Crystal & System & Method & Remark & Result \\
\hline
a free-standing (0001) film of 3 cation layers cut from wurtzite (P63mc) ZnO & bare, faces named by its polarization as cut & r2SCAN+rVV10 & not checked against measurements; the film left that phase as it relaxed, and what it became depends on the search & slab energy in excess of the bulk crystal divided by the total area of both surfaces 1.187 J/m^2; excess energy over wurtzite bulk (P63mc) 446.3 meV per cation; ΔE_vac (P+ surface minus P− surface) -0.01 eV \\
the reaction AlH(N(CH3)3)* → Al(N(CH3)3)* + H* on Pt(111) & - & harmonic transition-state theory on rev-vdW-DF2 & this method missed its lab check on barriers; the saddle is mainly another motion than the bond's breaking & common logarithm of the rate constant of the back reaction in s⁻¹ per site, at 300 °C and unit coverages 5.6 \\
the gas-phase dissociative electron attachment e⁻ + LaBr2(NH2) → LaBr(NH2) + Br⁻ & - & CCSD(T)//ωB97X-D3(BJ) & not checked against measurements & thermodynamic threshold energy at 0 K 1.46 eV \\
oxidative addition RhH(CO)3(g) + NH3(g) → RhH2(NH2)(CO)3(g) & - & ωB97M-V//ωB97X-D3(BJ) & - & Eckart κ(T) for the highest transition state at T = 100 °C 2.4; Eckart κ(T) for the highest transition state at T = 200 °C 1.7; Eckart κ(T) for the highest transition state at T = 300 °C 1.4; Eckart κ(T) for the highest transition state at T = 400 °C 1.3 \\